crystal & symmetry & case & method & remark & formation energy ΔE$_{f}$ with the Fermi level at the center of the bandgap [eV] \\
\hline
ScAu$_{3}$O$_{6}$ & P$\bar{1}$ & gold vacancy, Wyckoff position 1e at (0.5, 0.5, 0), chemical potentials fixed by the host's decomposition products & r2SCAN with HSE06 band edges & further charges may be stable & 3.69 \\
Cu$_{2}$S & P4$_{3}$2$_{1}$2 & sulfur vacancy, Δμ at the growth limit of lowest defect ΔH$_{f}$ & r2SCAN with HSE06 band edges & - & 1.23 \\
Bi3ScO6 & R-3 & interstitial O, in the growth that favours it most & r2SCAN with HSE06 band edges & further charges may be stable & 0.49 \\
AlGa$_{3}$N$_{4}$ & P$\bar{4}$3m & holmium on the gallium site, Δμ at the growth limit of lowest defect ΔH$_{f}$ & r2SCAN with HSE06 band edges & - & 1.92 \\